{"compound": "Mg8RhIr2", "space_group": "Immm", "method": "r2SCAN", "hyperbolic window width [eV]": 0.00, "average imaginary part of the interband relative permittivity (800–2500 nm)": 34}
{"compound": "Ti₄WRh₃", "space_group": "P4/mmm", "method": "r2SCAN", "ρ × λ (worst axis) [×10⁻¹⁶ Ω m²]": 26.7}